compound & system & functional & remark & E$_{LUMO}$ of the reacted slab (E$_{vac}$ = 0, any gas product removed) [eV] \\
\hline
(111)-oriented silicon in which every top surface atom carries one H atom & etch step (*Si)GeH2(OH) → *SiH + GeH(OH)(g) (GeH(OH) leaving), periodic slab with a lateral area of 1.15 nm² & r2SCAN+rVV10 & its k-points omit Γ, so the gap may be too wide & -3.62 \\
α-cristobalite SiO2(101) with 4.9 single silanols per nm² & etch step (*CH2)SiF2(CH3) + HF(g) → *CH3 + SiF3(CH3)(g) (HF breaking the last Si-C back bond), 1.63 nm² cell & HSE06-D3(BJ)//r2SCAN+rVV10 & - & -1.27 \\